Formula & Symmetry & Functional & E$_{form}$ [eV/atom] \\
\hline
Zr8Ge7RuO32 & C2 & r2SCAN & -2.73 \\
VMgSi$_{2}$O$_{6}$ & C2/c, no. 15 & r2SCAN & -2.88 \\